{"formula": "Mg3CdTe4 (magnesium cadmium telluride)", "sg": "No. 215", "case": "cadmium on the tellurium site", "xc": "r2SCAN+rVV10 with HSE06 band edges", "no. of unpaired electrons for defect charge +2": 0.00, "no. of unpaired electrons for defect charge +1": 1, "no. of unpaired electrons for defect charge 0": 0.00, "no. of unpaired electrons for defect charge -1": 1}
{"formula": "Heusler Ni2ZrGa", "sg": "Fm-3m", "case": "(111) surface, ending in Ni over Ga", "xc": "DFT (r2SCAN)", "work function Φ [eV]": 4.34}
{"formula": "Ca2GeO4", "sg": "Pnma", "case": "Ca migration by the interstitial mechanism, charge: 2, path: the easiest", "xc": "r2SCAN on a learned potential's paths", "diffusion barrier [eV]": 0.47}
{"formula": "Sc2SbSe", "sg": "Pnma", "case": "(001) surface, ending in Sc over Sb", "xc": "DFT (r2SCAN)", "γ_surf [J/m2]": 1.34}